Cs₂Na₂HgSb₂ (No. 166)
functional: PET-OMat-S+D3(BJ) (machine-learned potential)
E_f: -0.3 eV/atom

MgInAlO₄ (No. 160)
functional: PBEsol
E_f: -2.5 eV/atom

Mg3PtAl3Ge2 (P-62m)
functional: HSE06
E_f: -0.5 eV/atom

KGaF4 (P4/mmm)
functional: HSE06
E_f: -2.9 eV/atom